First-principles data

L21 Ni₂TiGa, (100) slab, terminated by a half-occupied layer of Ni over TiGa by DFT-r2SCAN => specific surface energy 2.5 J/m²
monoclinic TiGeO₄ in P2₁/c, small electron polaron by DFT-r2SCAN => trapping energy E_trap 0.13 eV, level position below the CBM 0.76 eV, lattice deformation energy 0.63 eV, hopping barrier 0.10 eV
Gd2S3-type Y2O3 in Pnma, N on O's site, site 4c at 0.13 0.25 0.78 by r2SCAN with HSE06 band edges => transition level ε(0/−1) measured from the VBM 2.05 eV, transition level ε(0/−1) measured down from the CBM 2.23 eV
tetragonal Mg₂Pt in I4/mcm, (100) slab, terminated by Mg over Mg and, on the other side, terminated by Pt over Mg by DFT-r2SCAN => surface energy γ̄ (mean of top and bottom surfaces) 1.34 J/m², average isotropic surface stress (positive = tensile) 0.8 N/m
orthorhombic germanium monoxide in Pca2₁, (120) slab, terminated by Ge over O, from the bulk band edges by DFT-HSE06 => ionization potential (IP) 5.3 eV
tetragonal calcium tungstate in I4₁/a, Ca-site La by r2SCAN with HSE06 band edges (remark: further charges may be stable) => E_ZPL (hole capture, initial charge 0) 4.46 eV, reorganisation energy λ for hole capture by a centre of charge 0 0.95 eV, average phonon energy for hole capture in charge state 0 85 meV, lower bound on the Huang–Rhys factor S for hole capture in charge state 0 11.2, ΔE_b (classical, nonradiative hole capture, q = 0) 3.26 eV, vertical emission energy for radiative hole capture by the 0 state 3.51 eV
BaCu6Ge2S8 in Pbcm, Cu on Ge's site, site 4c at 0.01 0.25 0 by r2SCAN with HSE06 band edges (remark: further charges may be stable) => no. of unpaired e⁻ (charge 0) 1, no. of unpaired e⁻ (charge -1) 2, no. of unpaired e⁻ (charge -2) 1, no. of unpaired e⁻ (charge -3) 0.00
tetragonal RbPrTe₄ in P4/nbm, (100) slab, terminated by 2 Te over RbPr by r2SCAN+rVV10 => displacement of surface tellurium atoms away from the middle of the slab 0.06 angstrom